Computed values

hybrid DFT (HSE06) predicts that RbAu5 (P6/mmm) has a theoretical E_gap of 0.0 eV.
vdW-DF3-opt1 predicts that trigonal Al2NP (No. 156) (+0.5% (0001) biaxial strain) has a theoretical E_gap of 0.0 eV.
hybrid DFT (HSE06) predicts that tetragonal Ti4RuCu (No. 123) has a theoretical E_gap of 0.0 eV.
hybrid DFT (HSE06) gives Li2Ta2SeS3 (P3m1) (+1.5% uniaxial strain along [1-100]) a theoretical E_gap of 1.1 eV.